First-principles data

CuInP$_{2}$Se$_{6}$ monolayer with the CuInP$_{2}$S$_{6}$ prototype structure, biaxially strained by +4%, polar distortion removed, polar-phase cell retained by r2SCAN (remark: not checked against measurements) => energy relative to the polar form 291.52 meV per 10-atom cell
CuBiP$_{2}$Se$_{6}$ monolayer with the CuInP$_{2}$S$_{6}$ prototype structure, most stable candidate from a 2x1 search, polar-phase cell, SG P21 by r²SCAN+rVV10 (remark: not checked against measurements; only roughly relaxed, and may have returned to the polar or another known form) => energy relative to the polar form -36 meV per 10-atom cell, magnitude of the electrostatic potential step across it 0.00 V, thickness between its outer atomic planes 3.96 Å
a CuInP2S6-type monolayer of CuLaP2S6, in a form with no polar shift, on the polar form's lattice by LDA (remark: not checked against measurements) => energy relative to the polar form 273.67 meV per 10-atom cell
AgGaP$_{2}$Se$_{6}$ monolayer with the CuInP$_{2}$S$_{6}$ prototype structure, with no polar displacement, on its own relaxed lattice by LDA (remark: not checked against measurements; it has no polar well) => energy relative to the polar form 0.0 meV per 10-atom cell
CuLaP$_{2}$Se$_{6}$ monolayer with the CuInP$_{2}$S$_{6}$ prototype structure, in a form with the mobile ion in the middle plane, moved towards the phosphorus, on the polar form's lattice by r²SCAN+rVV10 (remark: not checked against measurements) => energy relative to the polar form 108.67 meV per 10-atom cell